Calculated properties

BaZrAs (P4/nmm)
functional: r2SCAN+rVV10
mean Bader atomic volume of barium: 41.6 Å^3
mean Bader atomic volume of zirconium: 18.9 Å^3
mean Bader atomic volume of arsenic: 37.1 Å^3